DFT results

an O vacancy in a stack of monoclinic HfO2(010) between Mo(110) electrodes with 5.6 more O per nm², 4.3 Å from the electrode's outer plane at interface 2, in the monoclinic HfO2, at a site bonded to 4 Hf, 9.4×10¹³ per cm² by DFT (r2SCAN) (remark: one site in one model; only metastable here; only its sign was checked against measurements) -> Δφ_bn (positive if EWF rises) -0.02 eV